Computed values

r2SCAN+rVV10 gives butylphosphonic acid adsorbed on Co (0001), bare (lateral cell area: 1.47 nm²) an adsorption energy of the intact molecule, negative when bound of -1.75 eV.